Simulation summary

Calculations on the (001) surface of Ta3Au2 in I4/mmm (7.6 Å film) with r2SCAN yield a surface energy of 1.83 J/m2.
With GW (G0W0 from r2SCAN), we obtain for stannite copper cobalt germanium sulfide (remark: not the ground state) a calculated widest gap near the Fermi level of 0.249 eV and a calculated gap between filled and empty levels of 0.249 eV.